First-principles data

transition-state theory on rev-vdW-DF2//r2SCAN+rVV10 (no better than guessing on published processes) predicts that the initial uptake of bis(ethylcyclopentadienyl)ruthenium with no inhibitor on pair of bare Ru(0001) and, as its reference, amorphous TiO₂ with 4.1 OH/nm² (precursor partial pressure 10 Pa) (remark: this method missed its lab check on sticking probabilities; first steps on ideal surfaces, not a film's selectivity; one patch of a glass that a learned potential made; this approach missed its lab check on selectivity; uptake on Ru(0001) may be too high) has a lg of the substrate-to-substrate uptake rate ratio, Ru(0001) divided by TiO₂, T = 150 °C of 14.1, a lg of the substrate-to-substrate uptake rate ratio, Ru(0001) divided by TiO₂, T = 250 °C of 11.6 and a lg of the substrate-to-substrate uptake rate ratio, Ru(0001) divided by TiO₂, T = 350 °C of 10.2.